Calculated properties

compound & symmetry & system & functional & result & experiment \\
\hline
tetragonal ZrHfCN & P4/mmm & - & r2SCAN meta-GGA & D$_{calc}$ 9.995 g/cm^3; average nearest-neighbour interatomic distance 2.306 Å; unit cell dimension a 3.262 Å; unit cell dimension c 4.618 Å; mean bond length at the Zr site for 6-fold coordination 2.307 Å & - \\
tetragonal HfScN$_2$ & P4/nmm & superlattice with a 4 + 4 repeat & DFT-LDA & D$_{calc}$ 9.485 g/cm^3; average nearest-neighbour interatomic distance 2.186 Å; unit cell dimension a 3.145 Å; unit cell dimension c 17.81 Å; mean bond length at the Sc site for 6-fold coordination 2.224 Å; mean bond length at the Hf site for 6-fold coordination 2.225 Å & - \\
hexagonal WMoSe$_2$S$_2$ & P$\bar{6}$m2 & superlattice with a 2 + 2 repeat & PBE+D3(BJ) & D$_{calc}$ 7.502 g/cm^3; average nearest-neighbour interatomic distance 2.469 Å; unit cell dimension a 3.214 Å; unit cell dimension c 12.42 Å; mean bond length at the S site for 3-fold coordination 2.414 Å; mean bond length at the Se site for 3-fold coordination 2.523 Å & - \\
orthorhombic FeMoCo$_3$Pt$_3$ & Pmm2 & superlattice with a 2 + 2 repeat & DFT (PBE) & D$_{calc}$ 14.14 g/cm^3; average nearest-neighbour interatomic distance 2.609 Å; unit cell dimension a 3.760 Å; lattice parameter b 3.779 Å; unit cell dimension c 15.11 Å; mean bond length at the Fe site for 12-fold coordination 2.665 Å & - \\
Ti2MoWSe8 & P-6m2 & 2 + 2 superlattice & r²SCAN+D3(BJ) & D$_{calc}$ 6.569 g/cm^3; average nearest-neighbour interatomic distance 2.543 Å; unit cell dimension a 3.384 Å; unit cell dimension c 51.36 Å; mean bond length at the Mo site for 6-fold coordination 2.544 Å; mean bond length at the W site for 6-fold coordination 2.547 Å & - \\
monoclinic Hf$_2$SnSiO$_8$ & Pc & superlattice with a 2 + 2 repeat & DFT (PBE) & D$_{calc}$ 7.602 g/cm^3; average nearest-neighbour interatomic distance 1.942 Å; unit cell dimension a 5.612 Å; lattice parameter b 9.464 Å; unit cell dimension c 5.606 Å; cell angle beta (conventional cell) 112.0 deg & - \\
Ni2GeSi & P21 & - & DFT (PBE) & D$_{calc}$ 7.275 g/cm^3; average nearest-neighbour interatomic distance 2.376 Å; unit cell dimension a 4.652 Å; lattice parameter b 4.554 Å; unit cell dimension c 4.702 Å; cell angle beta (conventional cell) 91.97 deg & - \\
TiSiS4 & Cmmm & - & DFT (PBEsol) & D$_{calc}$ 3.177 g/cm^3; average nearest-neighbour interatomic distance 2.294 Å; unit cell dimension a 7.935 Å; lattice parameter b 8.064 Å; unit cell dimension c 3.336 Å; mean bond length at the Si site for 6-fold coordination 2.287 Å & - \\
Mg3S2Se & R3 & - & DFT (PBEsol) & D$_{calc}$ 2.527 g/cm^3; average nearest-neighbour interatomic distance 2.464 Å; unit cell dimension a 7.081 Å; unit cell dimension c 19.61 Å; mean bond length at the Mg site for 4-fold coordination 2.488 Å & - \\
rhombohedral ordered Ta$_{1.5}$Nb$_{1.5}$Sb & R32 & superlattice with a 1 + 1 repeat & DFT (PBE) & D$_{calc}$ 11.92 g/cm^3; average nearest-neighbour interatomic distance 2.724 Å; unit cell dimension a 7.486 Å; unit cell dimension c 9.170 Å; mean bond length at the Nb site for 14-fold coordination 3.077 Å; mean bond length at the Ta site for 14-fold coordination 3.075 Å & - \\
Li2Ag3Au3 & P-3m1 & 2 + 2 superlattice & DFT (PBEsol) & D$_{calc}$ 12.13 g/cm^3; average nearest-neighbour interatomic distance 2.764 Å; unit cell dimension a 5.576 Å; unit cell dimension c 9.441 Å; mean bond length at the Ag site for 12-fold coordination 2.828 Å; mean bond length at the Au site for 12-fold coordination 2.821 Å & - \\
diamond-cubic germanium & Fd$\bar{3}$m & - & DFT (PBEsol) & D$_{calc}$ 5.289 g/cm^3; average nearest-neighbour interatomic distance 2.456 Å; unit cell dimension a 5.671 Å; mean bond length at the Ge site for 4-fold coordination 2.456 Å & density = 5.32 g/cm³ (fcc, 293 K), a = 5.65 Å (experimental reference value) \\